According to r2SCAN, the Ta-V-Re compound Ta₂VRe₃ (#194) has a ΔHf of -0.24 eV per atom.